Crystal & Symmetry & System & Theory & Remark & Result \\
\hline
strontium thioaluminate & No. 97 & biaxially strained by -1.6% in the (110) plane & r2SCAN & - & volume 23.2 Å³/atom \\
Au$_5$Cu & No. 123 & - & MACE-MPA-0 (machine-learned potential) & - & lowest optical phonon at the zone centre (negative if imaginary) 35.81 cm⁻¹ \\
WMoRu & No. 129 & - & PBEsol & - & volume 15.1 Å³/atom \\
Cr$_2$Ru & No. 227 & - & r2SCAN & - & lattice constant a 6.617 Å; density 9.405 g/cm³; mean distance to the nearest neighbour 2.474 Å; mean distance from Cr to its 6 nearest neighbours 2.339 Å \\
LaRuC$_2$ & No. 38 & lattice fixed to that of LaCoC$_2$ & HSE06 & - & computed band gap 0.00 eV \\
MgZn$_2$Sn$_3$O$_6$ & No. 42 & - & GW (G0W0 from r2SCAN) & - & computed band gap 2.66 eV \\
Hf$_4$AgGaN$_2$ & No. 187 & - & HISS+SOC & - & density of states within about 0.2 eV of the Fermi level 0.300 states/eV per atom \\
HfW5Ga2 & P-4m2 & - & PBEsol & - & shear modulus (Hill average) 118.4 GPa; Young's modulus (Hill average) 305.4 GPa; elastic constant C11 479.7 GPa; elastic constant C12 127.5 GPa; elastic constant C13 133.4 GPa; elastic constant C33 429.2 GPa \\
Zr$_3$Sn & No. 194 & - & HSE06 & without LO-TO splitting & highest zone-center phonon 210 cm-1 \\
BaRuP & No. 129 & - & mBEEF & - & formation energy -0.91 eV/atom \\
ScAlN2 & Pmc21 & - & PBEsol & - & computed smallest direct gap 2.169 eV \\
Na$_2$CdSTe & No. 156 & - & HSE06 & - & lattice constant a 4.601 Å; lattice constant c 7.248 Å; density 3.975 g/cm³; mean distance to the nearest neighbour 2.740 Å; shortest distance from S to its first shell of neighbours 2.540 Å; longest distance from S to its first shell of neighbours 3.028 Å \\
Al2ScSn & P4/mmm & on the lattice of Mg2ScSn & LDA & - & density of states within about 0.2 eV of the Fermi level 0.522 states/eV per atom \\
Ag$_3$CoAl$_4$ & No. 123 & - & PBEsol & - & volume 14.8 Å³/atom \\
MoFe$_3$Si$_2$ & No. 123 & +0.8% axial strain in the [001] direction & HSE06 & - & computed band gap 0.00 eV \\
MgCd$_2$HgS$_4$ & No. 156 & - & PBEsol & - & formation energy -0.73 eV/atom \\
SrYInSnO$_6$ & No. 146 & - & LDA & - & mean electronic relative permittivity 4.263; long-wavelength refractive index (mean over directions) 2.065; birefringence (extraordinary less ordinary index) -0.068 \\
SrCa$_3$TeS$_3$ & No. 38 & - & r2SCAN & - & static dielectric constant 13.1 \\
CuAgGe4P6 & Cm & - & r2SCAN+D3(BJ) & - & formation energy -0.06 eV/atom \\
Al$_3$BP$_3$As & No. 25 & - & WC & - & computed band gap 0.66 eV \\
BaWF$_6$ & No. 225 & -2% axial strain in the [001] direction & r2SCAN & - & volume 23.2 Å³/atom \\
bismuth monotelluride & No. 225 & - & r2SCAN+SOC & - & density of states within about 0.2 eV of the Fermi level 0.472 states/eV per atom; mean Fermi velocity 10.90 10⁵ m/s \\
Sr$_2$YAgSe$_4$ & No. 10 & - & r2SCAN+D3(BJ) & - & electron effective mass 0.46 m_e \\
Al2Ga2Sb3P & Cmm2 & - & TASK & - & electron effective mass 0.16 m_e \\